Computed values

Compound, Symmetry, Method, Remark, Configurational energy (Amm2 ordering taken as zero) [meV/atom]
B2PN, "Pm, #6", PET-OMAD-S (machine-learned potential), doubtful: it includes the strain energy of another functional's geometry, 7.333